DFT results

formula & space group & system & method & near-Fermi-level density of states (DOS, window half-width ≈ 0.4 eV) [states/eV per atom] \\
\hline
ScZr₄Zn₅ & #123 & point defect Zr_Sc⁰, simulation box of 40 atoms & r2SCAN+SOC & 0.562 \\